DFT results

H_i defect in amorphous In-Ga-Sn oxide, cation ratio In:Ga:Sn = 4:1:1 was studied in HISS (remark: a learned potential made the glass; the activation energy is too high, to judge by measurements on In-Ga-Zn oxides), where its standard deviation over samples of the long-range migration barrier from the deepest site (charge +1) equals 0.16 eV.

Within PBEsol (partly with r2SCAN force constants) + T-matrix and Boltzmann transport, interstitial Ta in zinc-blende BP (F-43m) (charge +1, no free-carrier scattering, 1e20 defects/cm³) (remark: the same calculation in r2SCAN missed its lab check on dopants that give free carriers; from a small supercell, whose images affect the defect strongly) is found to have a lattice thermal conductivity at 200 K of 105 W/(m K), a lattice thermal conductivity at 400 K of 62.0 W/(m K) and a lattice thermal conductivity at 600 K of 49.0 W/(m K).

Within DD-PBE0 on HSE06 geometries, Hg on Hf's site in monoclinic HfO2 (P21/c) (charge -1, spin 1/2, about C1 symmetry, nucleus: O with 3 Hf at 2.05 to 2.14 Å, 2.67 Å from the atom with the most spin) is found to have an isotropic ¹⁷O hyperfine coupling a of -3.85 MHz, an axial ¹⁷O hyperfine coupling b (A∥ = a + 2b) of -4.74 MHz, a quadrupole coupling eQVzz/h of ¹⁷O of -0.57 MHz and a net spin on the atom (in its Voronoi cell) of 0.027 electrons.

Within LDA, a monolayer of Al₂SeTe₂ adopting the α-In₂Se₃ structure, layer sequence Te–Al–Se–Al–Te from top to bottom (AbCaB stacking with sixfold metals and central anion centred, polar-form lattice) (remark: not checked against measurements; the gap closes away from the polar form, so it's sensitive to the k-mesh) is found to have an energy relative to the polar form of 408.99 meV per 5-atom cell.

Within HSE06 on r2SCAN geometries, an In atom (with a share of the trapped electrons; neighbours O at 2.07, 2.24, 2.25 and 2.36 Å; nearest metal Zn at 2.56 Å; 3.49 Å from the defect) at interstitial H (charge -1; as a hydroxyl; nearest metals Zn at 2.6 Å, In at 2.9 Å, In at 2.9 Å, Ga at 3.0 Å and In at 3.1 Å) in amorphous In-Ga-Zn oxide (In:Ga:Zn = 3:1:1) (remark: such values missed their lab check, which had only other elements; a learned potential made the glass; it may ionize in a larger cell; metals trap two of the electrons, and in HSE06 such forms are almost never as stable as charge +1) is found to have a quadrupole coupling C_Q of ¹¹⁵In of -423 MHz and a field-gradient asymmetry η of 0.48.

Within r2SCAN on HSE06 geometries, a S-on-Si substitution in zinc-blende Si₀.₅Ge₀.₅ (an ordered alloy, charge +1, spin 1/2, about Td symmetry, nucleus: Ge with 3 Si at 2.39 Å and 1 S at 2.51 Å, with the most spin, mean of 4 alike) is found to have a net spin on the atom (in its Voronoi cell) of 0.120 electrons.

Within r2SCAN, H lattice diffusion in bcc Nb (remark: this method missed its lab check) is found to have an activation energy including any defect formation of 0.15 eV.

An interstitial Ir atom in β-Si₃N₄ (defect charge 0, electron spin 1/2, point symmetry ~C1) was studied in PBEsol on HSE06 geometries, where its net spin on all the Ir atoms equals 0.73 electrons, its net spin on all the N atoms equals 0.26 electrons and its net spin on all the Si atoms equals 0.01 electrons.

Within PBE0-D3(BJ)/SMD//B3LYP-D4, the wet-etch step in which aqueous HCl breaks the In-O bond of In(OH)₂(H₂O)-OSn(OH)₃ (cluster model of an IGZO- or ITO-type oxide of In, Ga, Zn or Sn) (pathway with the new ligand coordinating to the metal first, 3 additional explicit waters, preformed etchant complex at 1 mol/L) (remark: this method missed its lab check; the metal has fewer neighbors than in many solids, so may react far more easily than its film; the metal may hold too few waters; ωB97M-V's barriers on metals are below measured ones; forms with a further bridge, which can be much lower, were left out) is found to have a log10 of the Eyring rate per bond in s⁻¹ (25 °C, 1 mol/L of preassociated etchant) of 5.5.

Within HSE06, Li on Al's site next to S on N's site in wurtzite AlN (P63mc) (charge 0, spin 1/2, about Cs symmetry, nucleus: Al with 4 N at 1.87 to 1.90 Å, 1.9 Å from the atom with the most spin, mean of 2 alike) (remark: the isotropic part lacks core polarization) is found to have an isotropic ²⁷Al hyperfine coupling a of -27.2 MHz and an axial ²⁷Al hyperfine coupling b (A∥ = a + 2b) of 1.20 MHz.

Within r2SCAN+rVV10, the etch step (*Ge)2(*GeH)Ge(OH) + HF(g) → (*Ge)2GeF(OH) + *GeH2 (HF breaking the Ge-Ge dimer bond) on Ge(100)-(2×1) saturated with coadsorbed OH and H (one of each per dimer, OH in a same-side arrangement along the row) (the Ge atom with initial neighbours O 1.80 Å, Ge 2.44 Å, Ge 2.45 Å, Ge 2.51 Å, cleaving its 2.51 Å bond, 1.28 nm² slab cell) (remark: not checked against measurements) is found to have an adsorption energy before reaction (negative if bound) of -0.82 eV and a reaction energy (from the separated reactants to the product) of -0.59 eV.

Within TASK, W on Ga's site near the interface of amorphous Al2O3 on β-Ga2O3(-201) (7.0 Å into β-Ga₂O₃ from interface 1) (remark: one site in one model; shallow levels aren't counted) is found to have a stable charge with the Fermi level at the VBM of β-Ga2O3 of 3 e and a stable charge with the Fermi level at the CBM of β-Ga2O3 of 0.00 e.